Calculated properties

Q: What does r2SCAN+rVV10 give for trigonal TiNb₃S₈ (P3̄m1, no. 164) (remark: doubtful: it includes the strain energy of another functional's geometry)?
A: The ΔH_mix relative to TiS₂ (P3̄m1) and NbS₂ (P3̄m1) is 1.635 meV/atom.